OH- and NH-terminated β-Si3N4(0001) (6.0 OH/nm², 6.0 NH/nm²), tricarbonyl(trimethylenemethane)ruthenium adsorbed on a full inhibitor layer of bis(dimethylamino)dimethylsilane (bound by SiMe2(NMe2)2 + H* → SiC4H12N* + C2H7N; 2.0 per nm²), surface cell area 1.50 nm², p = 10 Pa by transition-state theory on r2SCAN+rVV10 (remark: not checked against measurements; the slab has a lower form; with estimated vibrations) -> log10(θ) at adsorption-desorption equilibrium for the intact molecule, 250 °C, reactions ignored -10.9
loss of a C atom from CNH2* to the Co/Si-terminated CoSi(100) surface, leaving NH2* + C* by harmonic transition-state theory on r2SCAN+rVV10//rev-vdW-DF2 (remark: the same calculation in rev-vdW-DF2 missed its lab check on barriers; the slab's lower magnetic state isn't used) -> log10 k_f(200 °C) in s⁻¹ -1.1, log10 k_f(300 °C) in s⁻¹ 1.3, log10 k_f(400 °C) in s⁻¹ 3.0
an isolated pair of neutral P and Ga atoms, lowest electronic state found, head-on collision, by centre-of-mass energy by scalar-relativistic Hartree-Fock (remark: not checked against measurements) -> r_min(E = 1000 eV) 0.4849 Å, r_min(E = 3000 eV) 0.3223 Å
tetragonal (P42/nmc) Hf0.5Zr0.5O2 with Er on 6.25% of the cation sites and compensating vacancies on 1.56% of the O sites, clamped to the polar phase's (001) plane at -2% biaxial strain, in its own lowest orientation, one quasi-random Hf15Zr15Er2O63 cell by DFT-PBEsol (remark: the same calculation in r2SCAN+rVV10 missed its lab check) -> ⟨ε^S⟩, static relative permittivity 38.7, static ε_zz at fixed strain, z along the film normal and the fourfold axis normal to z 48.0, ε_min^S (static, smallest principal value) 22.0, intermediate principal value of the clamped static dielectric tensor 44.6, greatest principal value of the static relative permittivity tensor at zero strain change 49.5
tetragonal TiAl in P4/mmm, L10 structure, in tension along [001], other stresses relaxed by DFT (r2SCAN) (remark: past the first instability in r2SCAN) -> relative change in volume ΔV/V_0 under 35% tensile strain 20.8 %, relative change in volume ΔV/V_0 under 37.5% tensile strain 22.8 %, relative change in volume ΔV/V_0 under 40% tensile strain 24.7 %, relative change in volume ΔV/V_0 under 42.5% tensile strain 26.7 %, relative change in volume ΔV/V_0 under 45% tensile strain 28.5 %
uncovered (111) face of CoSi2 with a terminal silicon–cobalt–silicon trilayer, Cl atom (in Cl3Ge; bonded to Ge, and to Si of the surface) of reacted GeCl4 (split into Cl3Ge (on Co and Si) and Cl (on Co and Si)), adsorbed at a surface density of 0.91 × 10¹⁴ per cm² by PBEsol ΔSCF on r2SCAN+rVV10 geometries (remark: its lab check passed, but had no case like this; other products may be lower) -> binding energy E_b of the chlorine 2p3/2 level with respect to the Fermi energy after calibration to one experimental line 198.57 eV
OH-terminated a-MoO3 (4.1 OH/nm²) as a model for molybdenum native oxide, reaction [C2H3O2]* + Hf(NMe2)4 → NMe2* + [C2H3O2]Hf(NMe2)3* (Hf(NMe2)4 = tetrakis(dimethylamido)hafnium) at a full inhibitor layer of acetic acid (bound by AcOH + OH* → C2H3O2* + H2O; 4.1 per nm²), surface cell area 1.46 nm², p = 10 Pa by transition-state theory on r2SCAN+rVV10 (remark: not checked against measurements; a lower path may exist; from a constrained structure, not a true saddle; includes a rearrangement of the surface; one patch of a glass that a learned potential made; the reference layer relaxed to a lower form; with estimated vibrations) -> E_a(from adsorbed state, 250 °C) in the Arrhenius rate law 0.43 eV, log10 of the attempt frequency for reaction from the adsorbed state in s⁻¹ at 250 °C 12.6, log10 of the rate constant from the adsorbed state in s⁻¹ at 250 °C 8.5
amorphous phase of In-Ga-Zn-O with 2:1:1 cation stoichiometry, metal atom (of those within 4 Å) whose 1s level changes most at interstitial H (charge +1) by LAK ΔSCF on r2SCAN geometries (remark: not checked against measurements; a learned potential made the glass; some sites aren't minima in HSE06; some sites include a lasting rearrangement of the glass) -> 1-sigma scatter of the Zn 2p core-electron binding energy shift (ΔCEBE) across 6 sites where the atom concerned is zinc 0.21 eV
gas-phase protolysis Ru(C2H5)Cp(CO)2 + CH3OH → Ru(C2H5)(CH3O)(CO)2 + CpH by r2SCAN-D4//ωB97X-D3(BJ) (remark: the same calculation in ωB97M-V missed its lab check on transition metals' reaction enthalpies) -> reaction enthalpy ΔH_r (298 K) 137.5 kJ/mol
clean Mo(110), reaction MoOF4 → MoOF3* + F* at a full inhibitor layer of (dimethylamino)trimethylsilane (bound by SiMe3(NMe2) → SiC5H14N* + ½ H2; 2.0 per nm²), less one molecule per cell,, surface cell area 1.54 nm², p = 10 Pa by transition-state theory on optB88-vdW//r2SCAN+rVV10 (remark: not checked against measurements; an upper limit; with estimated vibrations) -> log10(net TOF / s⁻¹) at 250 °C, without competing reactions 4.2, log10(net TOF / s⁻¹) at 400 °C, without competing reactions 4.2, log10(net TOF / s⁻¹) at 550 °C, without competing reactions 4.1
clean RuAl(110), surface Al atom (bonded to 6 Ru and 4 Al; level with the surface's top heavy atom; one of 8 alike) by r2SCAN+rVV10 -> d_min(Al–Ru) 2.56 Å, longest Al–Ru bond 2.58 Å, smallest bond length d(Al–Al) 2.96 Å, largest bond length d(Al–Al) 2.98 Å
α-GaN, As-on-Ga substitution, total magnetic moment 0 μB for q = +2 and 1 μB for q = +1 by hybrid DFT (HSE06) (remark: one charge is never the lowest (negative U); from an extrapolated curve; such values missed their lab check) -> lattice relaxation energy in charge state +1, starting from the relaxed structure of charge state +2 0.84 eV, dimensionless Huang–Rhys coupling constant S for the defect relaxing in charge state +1 from its charge +2 geometry 19